Compound	Symmetry	System	Functional	Remark	Result
P3Cl14Br	I4/m	uniaxial [110] strain of -1%	PBEsol	-	E(ε) − E(0) 0.068 meV atom⁻¹; uniaxial stress (+ tensile, − compressive) -0.063 GPa
GaAlSe2	P-6m2	-1% biaxial strain in the (0001) plane	MACE-MPA-0+D3(BJ) (machine-learned potential)	-	E(ε) − E(0) 1.772 meV atom⁻¹; half-trace of the in-plane stress tensor (compression negative) -1.192 GPa
CuAg7	Fm-3m	(100) plane strained biaxially by +2%	GFN1-xTB (tight binding)	-	E(ε) − E(0) 5.317 meV atom⁻¹; half-trace of the in-plane stress tensor (compression negative) 2.445 GPa
C14H14N4O4	P-1	+3% biaxial strain parallel to (001), zero out-of-plane strain	rVV10	-	E(ε) − E(0) 2.831 meV atom⁻¹; half-trace of the in-plane stress tensor (compression negative) 1.481 GPa
BaSrAg2Au2Sn2Se8	P2	(001) plane strained biaxially by +2%	PBEsol	-	E(ε) − E(0) 2.221 meV atom⁻¹; half-trace of the in-plane stress tensor (compression negative) 0.684 GPa
Ba4PbSeI2	P2/m	-4.5% biaxial strain in the (001) plane	LAK	-	E(ε) − E(0) 20.95 meV atom⁻¹; half-trace of the in-plane stress tensor (compression negative) -1.580 GPa
Ti4Ni4GeSi3	Pm	uniaxial [100] strain of -1%	PET-OMat-S (machine-learned potential)	-	E(ε) − E(0) 0.760 meV atom⁻¹; uniaxial stress (+ tensile, − compressive) -1.829 GPa
NpAl3	Pm-3m	+1.5% uniaxial strain along [110]	SevenNet-0 (machine-learned potential)	not the ground state	E(ε) − E(0) 0.821 meV atom⁻¹; uniaxial stress (+ tensile, − compressive) 0.883 GPa
NiAg4Al5	P3m1	-3% biaxial strain in the (0001) plane, other dimensions held	r2SCAN	doubtful	E(ε) − E(0) 24.39 meV atom⁻¹
α-WB	-	uniaxial [100] strain of +3%	CHGNet 0.3.0 (machine-learned potential)	-	E(ε) − E(0) -0.165 meV atom⁻¹; uniaxial stress (+ tensile, − compressive) 0.452 GPa
cubic Cu3N	-	(110) plane strained biaxially by +0.8%	r2SCAN+D3(BJ)-ATM	-	E(ε) − E(0) 0.942 meV atom⁻¹; half-trace of the in-plane stress tensor (compression negative) 1.393 GPa
Ga3AlN3P	R3m	(0001) plane strained biaxially by -0.5%	SevenNet-l3i5+D3(BJ) (machine-learned potential)	-	E(ε) − E(0) 0.507 meV atom⁻¹; half-trace of the in-plane stress tensor (compression negative) -1.305 GPa